Computed values

optB86b-vdW on r2SCAN geometries run on CoSi2 (space group Fm-3m), Ti impurity, rich limits from the elemental reference phases or the onset of spontaneous vacancy formation, neglecting secondary compound phases (remark: not checked against measurements) finished: equilibrium activation energy of diffusion as an interstitial, from its most stable site (Co-rich) = 3.06 eV, equilibrium activation energy of diffusion as an interstitial, from its most stable site (Si-rich) = 3.06 eV